{"formula": "ZrZn3", "sg": "P63/mmc", "xc": "HSE06 hybrid DFT", "remark": "doubtful: it includes the strain energy of another functional's geometry", "formation energy from the elements [eV atom⁻¹]": -0.29}
{"formula": "RbAuS2O8", "sg": "P-1, No. 2", "xc": "TASK", "remark": "doubtful", "theoretical largest energy gap near the Fermi level [eV]": 4.295}
{"formula": "KTi3O6", "sg": "P21/m, No. 11", "xc": "HSE12s", "total magnetic moment per atom [μB per atom]": 0.10}
{"formula": "Sr2ZnNAs(100) surface", "sg": "P21/m, No. 11", "case": "13.0 Å thick layer", "xc": "HSE06 hybrid DFT", "theoretical direct gap E_g,dir [eV]": 1.030}
{"formula": "Pd5Cu2Sb", "sg": "C2/m, No. 12", "case": "neutral antimony vacancy (V_Sb), supercell of 32 atoms", "xc": "r2SCAN meta-GGA", "remark": "doubtful: the average over energy may be far from the value at the Fermi level itself, and can even change the other way", "DOS near E_F (about ±0.4 eV) [states/eV per atom]": 0.636}
{"formula": "CaHfV2O8(100) surface", "sg": "I-4m2, No. 119", "case": "7.0 Å thick layer", "xc": "HSE06 hybrid DFT", "EA [eV]": 4.11}
{"formula": "Ti5Si3", "sg": "P63/mcm, No. 193", "case": "titanium-site lithium (Li_Ti) (15-fold site), substitution level 1/20", "xc": "HSE06 hybrid DFT", "substitution energy [eV]": 1.82}
{"formula": "Ba4AlInSn2As2", "sg": "Pm", "xc": "r2SCAN meta-GGA", "B_0 [GPa]": 28}
{"formula": "SnS2", "sg": "I41/amd", "case": "Ru substituting for Sn, 1 in 8", "xc": "r2SCAN+D3(BJ)", "total magnetization of the cell [Bohr magnetons]": 2, "largest single-site spin moment (m_max) [Bohr magnetons]": 1.258}
{"formula": "Sr2NiGe", "sg": "R3m, No. 160", "xc": "GGA-PBEsol", "lowest zone-center optical phonon frequency (negative if imaginary) [cm⁻¹]": 76.55}
{"formula": "NbCu2(100) surface", "sg": "I4/mmm, No. 139", "case": "8.1 Å thick layer", "xc": "r2SCAN meta-GGA", "work function Φ [eV]": 4.27}
{"formula": "GaAlGe", "case": "(110)-oriented slab, about 11 Å thick, orientation given in the ordered crystal's axes, with cadmium in place of the outermost aluminum", "xc": "WC", "work function Φ [eV]": 4.05}
{"formula": "RuIn3(100) surface", "sg": "P42/mnm, No. 136", "case": "7.0 Å thick layer", "xc": "r2SCAN+D3(BJ)+SOC", "remark": "doubtful: it includes the strain energy of another functional's geometry", "surface formation energy [J/m²]": 1.67}
{"formula": "AgAuAl2O4", "sg": "P-6m2, No. 187", "case": "neutral silver vacancy (V_Ag), supercell of 32 atoms", "xc": "r2SCAN meta-GGA", "theoretical largest energy gap near the Fermi level [eV]": 1.512, "theoretical highest occupied to lowest unoccupied eigenvalue gap [eV]": 0.000}
{"formula": "NaCl-type CdSe", "case": "cadmium-site platinum (Pt_Cd), substitution level 1/27", "xc": "r2SCAN+rVV10", "substitution energy [eV]": 1.50}
{"formula": "ordered GaSe0.5S0.5", "sg": "Pm, No. 6", "case": "2D sheet, N = 2 layers", "xc": "HSE12s", "theoretical direct gap E_g,dir [eV]": 2.620, "hole conductivity effective mass (directional harmonic mean) [m_0]": 4.039}
{"formula": "Fe2NiGa", "sg": "I4/mmm", "case": "(100) surface, 3.5 Å film", "xc": "DFT-LDA", "DOS near E_F (about ±0.2 eV) [states/eV per atom]": 1.028, "near-E_F spin polarization [%]": -54.43, "largest single-site spin moment (m_max) [Bohr magnetons]": 2.492}
{"formula": "LaInOSe2(100) surface", "sg": "P4/nmm, No. 129", "case": "6.1 Å thick layer", "xc": "PBEsol+D3(BJ)", "VBM depth below vacuum [eV]": 3.92}
{"formula": "LaBrI2", "sg": "P21/m", "case": "neutral Li interstitial, 32-atom cell, from the pure elements", "xc": "r2SCAN meta-GGA", "formation enthalpy [eV]": -0.12}
{"formula": "Ti2CoPd(110) surface", "sg": "P4/mmm, No. 123", "case": "4.0 Å thick layer", "xc": "r2SCAN+rVV10", "remark": "doubtful", "surface formation energy [J/m²]": 2.12}
{"formula": "Sr2Pd4P3(100) surface", "sg": "I-4m2, No. 119", "case": "8.4 Å thick layer", "xc": "r2SCAN+rVV10", "surface formation energy [J/m²]": 1.40}
{"formula": "Ti2PtAl3(10-10) surface", "sg": "P63/mmc, No. 194", "case": "4.5 Å thick layer", "xc": "HSE06 hybrid DFT", "DOS near E_F (about ±0.2 eV) [states/eV per atom]": 0.340, "near-E_F spin polarization [%]": -23.66, "largest single-site spin moment (m_max) [Bohr magnetons]": 1.077}
{"formula": "BaScAuS3", "sg": "Cmcm", "case": "neutral S interstitial, 36-atom cell, from the pure elements", "xc": "r2SCAN meta-GGA", "formation enthalpy [eV]": 1.04}
{"formula": "Ta2VMo3(110) surface", "sg": "P4/mmm, No. 123", "case": "8.9 Å thick layer", "xc": "HSE06 hybrid DFT", "remark": "doubtful: it includes the strain energy of another functional's geometry", "surface formation energy [J/m²]": 2.91}
{"formula": "La2Te5", "sg": "P21/m, No. 11", "case": "tellurium-site selenium (Se_Te) (site 5 of 5), substitution level 1/20", "xc": "MACE-MPA-0 (machine-learned potential)", "remark": "doubtful: it includes the strain energy of another functional's geometry", "substitution energy [eV]": 0.07}
{"formula": "CaRhSb2", "sg": "R3m", "case": "(11-20) surface, 6.4 Å film", "xc": "PET-OMat-S (machine-learned potential)", "surface formation energy [J/m²]": 0.63}
{"formula": "Sr2Au(001) surface", "sg": "Pnnm, No. 58", "case": "4.5 Å thick layer", "xc": "optB88-vdW", "remark": "doubtful: it includes the strain energy of another functional's geometry", "surface formation energy [J/m²]": 0.61}
{"formula": "Ti2Cu3Al(100) surface", "sg": "Cmmm, No. 65", "case": "4.1 Å thick layer", "xc": "r2SCAN meta-GGA", "remark": "doubtful", "work function Φ [eV]": 4.32}
{"formula": "Pt3B2", "sg": "R-3c, No. 167", "case": "boron-site gallium (Ga_B), substitution level 1/16", "xc": "r2SCAN meta-GGA", "DOS near E_F (about ±0.4 eV) [states/eV per atom]": 0.149}
{"formula": "MgGeN2(110) surface", "sg": "I-42d, No. 122", "case": "10.0 Å thick layer", "xc": "HSE06 hybrid DFT", "VBM depth below vacuum [eV]": 6.09}
{"formula": "ThCuPO(100) surface", "sg": "P4/nmm, No. 129", "case": "7.7 Å thick layer", "xc": "GGA-PBEsol", "work function Φ [eV]": 3.27}
{"formula": "In6TeS2Se3", "case": "2D sheet", "xc": "mBEEF", "remark": "doubtful", "EA [eV]": 4.34}